Simulation summary

According to HSE06 on r2SCAN geometries, an O atom (bonded to 3 Ga; 2.49 Å from the defect) at an O vacancy (charge 0; the missing O was bonded to 2 In and 1 Ga; nearest metals Ga at 1.7 Å, In at 1.9 Å, In at 2.4 Å, In at 3.0 Å and Ga at 3.1 Å) in amorphous In-Ga-O with In:Ga = 2:1 (remark: such values missed their lab check; a learned potential made the glass) has an electric quadrupole coupling constant C_Q of the O-17 nucleus of 5.88 MHz. At the LAK on r2SCAN geometries level, an O atom (bonded to 2 In and 2 Zn; 3.07 Å from the defect) at interstitial H (charge +1; as a hydroxyl; nearest metals Ga at 2.6 Å, Zn at 2.6 Å, In at 2.7 Å, In at 2.7 Å and In at 2.7 Å) in amorphous phase of In-Ga-Zn-O with 2:3:1 cation stoichiometry (remark: such values missed their lab check; a learned potential made the glass; the structure isn't a minimum in HSE06; includes a lasting rearrangement of the glass) shows an electric quadrupole coupling constant C_Q of the O-17 nucleus of 2.80 MHz. At the LAK on r2SCAN geometries level, an O atom (bonded to 4 In; 3.58 Å from the defect) at an O vacancy (charge 0; the missing O was bonded to 4 In; nearest metals In at 1.8 Å, In at 1.9 Å, In at 2.2 Å, In at 2.9 Å and In at 3.5 Å) in In₂O₃ (amorphous) (remark: such values missed their lab check; a learned potential made the glass; it may ionize in a larger cell) shows an electric quadrupole coupling constant C_Q of the O-17 nucleus of 4.81 MHz. At the r2SCAN level, an O atom (bonded to 1 Ga and 2 Zn; 3.11 Å from the defect) at interstitial H (charge -1; as H on metal; nearest metals Zn at 1.7 Å, Zn at 1.8 Å, Zn at 1.9 Å, Zn at 2.6 Å and Zn at 3.3 Å) in amorphous Ga-Zn-O with Ga:Zn = 1:2 (remark: such values missed their lab check; a learned potential made the glass; usually not the lowest form at this charge) shows an electric quadrupole coupling constant C_Q of the O-17 nucleus of -4.92 MHz and an asymmetry parameter η of the electric field gradient tensor of 0.81. At the r2SCAN level, an O atom (bonded to 3 Ga; 3.05 Å from the defect) at an O vacancy (charge 0; the missing O was bonded to 3 Ga; nearest metals Ga at 1.6 Å, Ga at 1.6 Å, Ga at 2.7 Å, Ga at 3.1 Å and Ga at 3.6 Å) in Ga₂O₃ (amorphous) (remark: such values missed their lab check; a learned potential made the glass) shows an electric quadrupole coupling constant C_Q of the O-17 nucleus of 6.22 MHz and an asymmetry parameter η of the electric field gradient tensor of 0.73. According to LAK on r2SCAN geometries, an O atom (bonded to 3 Zn; to 4 Zn without the defect; 1.91 Å from the defect) at interstitial H (charge +1; as a hydroxyl; nearest metals Zn at 2.4 Å, Zn at 2.4 Å, Zn at 2.6 Å, In at 2.6 Å and In at 2.9 Å) in amorphous In-Zn oxide (In:Zn = 1:3) (remark: such values missed their lab check; a learned potential made the glass; the sign means little, as η is near 1) has an electric quadrupole coupling constant C_Q of the O-17 nucleus of 1.26 MHz. At the LAK on r2SCAN geometries level, an O atom (bonded to 4 In; 3.52 Å from the defect) at interstitial H (charge +1; as a hydroxyl; nearest metals Zn at 2.4 Å, In at 2.5 Å, Zn at 2.7 Å, In at 2.8 Å and Ga at 2.8 Å) in amorphous phase of In-Ga-Zn-O with 3:1:2 cation stoichiometry (remark: such values missed their lab check; a learned potential made the glass) shows an electric quadrupole coupling constant C_Q of the O-17 nucleus of 2.78 MHz. At the HSE06 on r2SCAN geometries level, an O atom (neighbours Zn at 1.97 Å (which has 4 O), In at 2.15 Å (5 O), In at 2.18 Å (3 O), Zn at 2.27 Å (5 O); 3.51 Å from the defect) at an O vacancy holding one H (charge -1; as H on metal; the missing O was bonded to 1 In, 1 Ga and 1 Zn; nearest metals Ga at 1.6 Å, In at 1.9 Å, Zn at 1.9 Å, Ga at 3.2 Å and In at 3.5 Å) in InGaZnO₄ (amorphous, quench rate = 3 K/ps) (remark: such values missed their lab check; a learned potential made the glass; metals trap two of the electrons, and in HSE06 such forms are almost never as stable as charge +1; includes a lasting rearrangement of the glass) shows an electric quadrupole coupling constant C_Q of the O-17 nucleus of 3.70 MHz and an asymmetry parameter η of the electric field gradient tensor of 0.31.